| compound | space group | method | result |
|---|---|---|---|
| tetragonal CaYPd5Si2 | P4/mmm | DFT (r2SCAN) | reflectance at a wavelength of 450 nm 48 %; reflectance at a wavelength of 550 nm 60 %; reflectance at a wavelength of 633 nm 66 %; reflectance at a wavelength of 650 nm 66 % |
| Mg3Rh2ZnIn3 | P-62m | DFT (r2SCAN) | DOS at EF 0.45 per eV per atom |